[r2SCAN] ZnCu2SiTe3S in Cm, No. 8 (remark: signs depend on the cell's orientation): nonlinear optical coefficient d32 = 141 pm/V, nonlinear optical coefficient d31 = -60.3 pm/V, nonlinear optical coefficient d33 = 50.4 pm/V, nonlinear optical coefficient d13 = -29.6 pm/V, nonlinear optical coefficient d11 = -10.9 pm/V, nonlinear optical coefficient d12 = -9.15 pm/V
[r2SCAN] SrSi7P10 in P1 (remark: signs depend on the cell's orientation): nonlinear optical coefficient d11 = -86.6 pm/V, nonlinear optical coefficient d23 = -78.8 pm/V, nonlinear optical coefficient d31 = 58.3 pm/V, nonlinear optical coefficient d32 = 46.0 pm/V, nonlinear optical coefficient d12 = 44.0 pm/V, nonlinear optical coefficient d33 = -40.4 pm/V